DFT results

| Formula | Case | Method | Remark | Decadic logarithm of the gas permeability coefficient in mol/(m s Pa), low-concentration limit, 25 °C, median of 5 model cells | Decadic logarithm of the gas permeability coefficient in mol/(m s Pa), low-concentration limit, 200 °C, median of 5 model cells | Decadic logarithm of the gas permeability coefficient in mol/(m s Pa), low-concentration limit, 400 °C, median of 5 model cells | Decadic logarithm of the gas permeability coefficient in mol/(m s Pa), low-concentration limit, 900 °C, median of 5 model cells |
|---|---|---|---|---|---|---|---|
| a-SiO₂ | one He atom | transition-state theory on PBE0-D3(BJ) on r²SCAN+rVV10 geometries | not checked against measurements; a learned potential made the glass; uncertain by an order of magnitude or more | -16.4 | -15.2 | -14.5 | -13.8 |